Calculated properties

r²SCAN0, of the electrons alone, at long wavelengths run on BaSi2O5 (C2/c) finished: birefringence = 0.022, refractive index = 1.577 [experiment: BaSi2O5 (amorphous): refractive index 1.608 (at 589 nm, glass)]